tetragonal Ag₂BaSiO₄ (I4̄2m) / r2SCAN / gap slope with pressure: 10.8 meV/GPa / calculated gap slope with log volume: -1.04 eV / calculated least direct gap slope with log volume: -1.89 eV / hydrostatic bulk modulus: 96.4 GPa
SrCaAl4O8 (Imm2) / r2SCAN / gap slope with pressure: 57.1 meV/GPa / calculated gap slope with log volume: -5.49 eV / calculated least direct gap slope with log volume: -5.25 eV / hydrostatic bulk modulus: 96.1 GPa
BiBr3 (C2/m) / r2SCAN+rVV10 / gap slope with pressure: -115 meV/GPa / calculated gap slope with log volume: 1.36 eV / calculated least direct gap slope with log volume: 1.36 eV / hydrostatic bulk modulus: 11.8 GPa
monoclinic In₂CuAgTe₂Se₂ (C2) / r2SCAN+rVV10 / gap slope with pressure: 40.3 meV/GPa / calculated gap slope with log volume: -2.14 eV / calculated least direct gap slope with log volume: -2.14 eV / hydrostatic bulk modulus: 53.1 GPa
C16H12N2O6Zn (P-1) / r2SCAN+rVV10 / gap slope with pressure: 56.8 meV/GPa / calculated gap slope with log volume: -1.11 eV / calculated least direct gap slope with log volume: -1.24 eV / hydrostatic bulk modulus: 19.5 GPa
BaIn2Se4 (Cccm) / r2SCAN+rVV10 / gap slope with pressure: 35.0 meV/GPa / calculated gap slope with log volume: -1.03 eV / calculated least direct gap slope with log volume: -1.04 eV / hydrostatic bulk modulus: 29.5 GPa
LiTaSiO5 (C2/c) / r2SCAN / gap slope with pressure: 24.6 meV/GPa / calculated gap slope with log volume: -3.44 eV / calculated least direct gap slope with log volume: -3.44 eV / hydrostatic bulk modulus: 140 GPa
BaYAgTeSe2 (Cmcm) / r2SCAN+rVV10 / gap slope with pressure: -4.4 meV/GPa / calculated gap slope with log volume: 0.18 eV / calculated least direct gap slope with log volume: -0.50 eV / hydrostatic bulk modulus: 40.3 GPa
monoclinic Sn₃Zn₂O₈ (C2/m) / r2SCAN / gap slope with pressure: 34.6 meV/GPa / calculated gap slope with log volume: -4.40 eV / calculated least direct gap slope with log volume: -3.93 eV / hydrostatic bulk modulus: 127 GPa
monoclinic WNiLaNaO₆ (P2₁/m) / r2SCAN+U / gap slope with pressure: -10.1 meV/GPa / calculated gap slope with log volume: 1.49 eV / log moment slope with log volume: 0.00 / hydrostatic bulk modulus: 147 GPa
Sn3W(PO4)6 (R3) / r2SCAN / gap slope with pressure: -1.9 meV/GPa / calculated gap slope with log volume: 0.11 eV / calculated least direct gap slope with log volume: -0.29 eV / hydrostatic bulk modulus: 57.8 GPa
triclinic C₈H₆O₆Pb (P1̄) / r2SCAN+rVV10 / gap slope with pressure: -55.5 meV/GPa / calculated gap slope with log volume: 1.46 eV / calculated least direct gap slope with log volume: 0.14 eV / hydrostatic bulk modulus: 26.4 GPa
triclinic C₁₄H₁₀N₄O₆Zn (P1̄) / r2SCAN+rVV10 / gap slope with pressure: -58.1 meV/GPa / calculated gap slope with log volume: 0.75 eV / calculated least direct gap slope with log volume: 0.71 eV / hydrostatic bulk modulus: 12.8 GPa
monoclinic SrP₂ (P2₁/c) / r2SCAN / gap slope with pressure: -56.3 meV/GPa / calculated gap slope with log volume: 2.34 eV / calculated least direct gap slope with log volume: 2.39 eV / hydrostatic bulk modulus: 41.6 GPa
orthorhombic AuKO₂ (Pmmm) / r2SCAN / gap slope with pressure: 3.8 meV/GPa / calculated gap slope with log volume: -0.17 eV / calculated least direct gap slope with log volume: -0.39 eV / hydrostatic bulk modulus: 44.5 GPa
Ni2CoTeO6 (R3) / r2SCAN+U / gap slope with pressure: 15.4 meV/GPa / calculated gap slope with log volume: -2.70 eV / calculated least direct gap slope with log volume: -2.54 eV / log moment slope with log volume: 0.04 / hydrostatic bulk modulus: 176 GPa
BaLa3Cr3TiO12 (Pmmm) / r2SCAN+U / gap slope with pressure: -6.5 meV/GPa / calculated gap slope with log volume: 1.26 eV / log moment slope with log volume: 0.23 / hydrostatic bulk modulus: 194 GPa
CaSmCuO3Cl (P4/nmm) / r2SCAN (remark: 4f levels left out; 4f moments left out) / gap slope with pressure: 0.1 meV/GPa / calculated gap slope with log volume: 0.00 eV / calculated least direct gap slope with log volume: -0.22 eV / log moment slope with log volume: 0.12 / hydrostatic bulk modulus: 65.7 GPa
monoclinic Ti₂Cr₂La₂CaO₁₂ (C2) / r2SCAN+U / gap slope with pressure: 0.4 meV/GPa / calculated gap slope with log volume: -0.07 eV / log moment slope with log volume: 0.54 / hydrostatic bulk modulus: 193 GPa
rhombohedral Ag₇NbS₆O₂₄ (R3̄) / r2SCAN / gap slope with pressure: -78.0 meV/GPa / calculated gap slope with log volume: 3.62 eV / calculated least direct gap slope with log volume: 3.65 eV / hydrostatic bulk modulus: 46.4 GPa
orthorhombic YbCl₂ (Pbca) / r2SCAN / gap slope with pressure: 101 meV/GPa / calculated gap slope with log volume: -3.71 eV / calculated least direct gap slope with log volume: -3.70 eV / hydrostatic bulk modulus: 36.6 GPa
orthorhombic NbNd₃O₇ (Pnma) / r2SCAN (remark: 4f levels left out) / gap slope with pressure: -4.9 meV/GPa / calculated gap slope with log volume: 0.58 eV / calculated least direct gap slope with log volume: 0.53 eV / hydrostatic bulk modulus: 120 GPa
monoclinic SnMgNd₂O₆ (P2₁/c) / r2SCAN (remark: 4f levels left out) / gap slope with pressure: 56.3 meV/GPa / calculated gap slope with log volume: -8.81 eV / calculated least direct gap slope with log volume: -9.34 eV / hydrostatic bulk modulus: 157 GPa
CaBiTaO6 (P-31c) / r2SCAN / gap slope with pressure: 25.4 meV/GPa / calculated gap slope with log volume: -2.19 eV / calculated least direct gap slope with log volume: -2.44 eV / hydrostatic bulk modulus: 86.2 GPa